According to r2SCAN meta-GGA, cesium niobium tin antimonide (Cs3NbSn3Sb2) (No. 63) has an E_f of -0.2 eV per atom.

According to r2SCAN meta-GGA, MgCoSi (P4122) has an E_f of -0.2 eV per atom.